{"compound": "PbMgO2", "space_group": "#129", "method": "LAK", "remark": "doubtful: it includes the strain energy of another functional's geometry", "heat of formation [eV atom⁻¹]": -1.85}
{"compound": "Ga6Al5InAs3Sb9", "space_group": "Cm", "method": "r²SCAN", "mean nearest-neighbour (NN) distance of aluminum for a coordination number of 4 [Å]": 2.619, "mean nearest-neighbour (NN) distance of indium for a coordination number of 4 [Å]": 2.735}
{"compound": "zinc sulfide", "space_group": "#8", "system": "neutral sulfur monovacancy (V_S) (site 5 of 5), supercell of 30 atoms, under zinc-rich conditions", "method": "PET-OMAD-S (machine-learned potential)", "ΔEf [eV]": 2.01}
{"compound": "Hf2TaS5Se", "space_group": "Cm", "method": "DFT-LDA", "calculated VBM–CBM gap [eV]": 0.00}
{"compound": "ordered Zr0.5Ti0.5Si2", "space_group": "#38", "system": "neutral silicon monovacancy (V_Si) (site 2 of 4), 30-atom cell, chemical potentials of the pure elements", "method": "GGA-PBEsol", "ΔEf [eV]": 1.22}
{"compound": "ZnN2O6", "space_group": "#205", "measured": "formation enthalpy -483.7 kJ/mol (298 K)", "method": "GGA-PBE", "remark": "doubtful: it includes the strain energy of another functional's geometry", "heat of formation [eV atom⁻¹]": -0.50}
{"compound": "rhombohedral chromium(III) chloride", "system": "two-dimensional structure, 2-layer", "method": "rev-vdW-DF2", "cleavage energy Ecl [J/m²]": 0.23}
{"compound": "zinc thiochromite", "space_group": "#141", "system": "magnesium at the zinc position (Mg_Zn), 1 of 4 replaced", "method": "GGA-PBE", "total magnetic moment per cell [μ_B]": 24, "max. atomic spin moment ms [μ_B]": 2.905}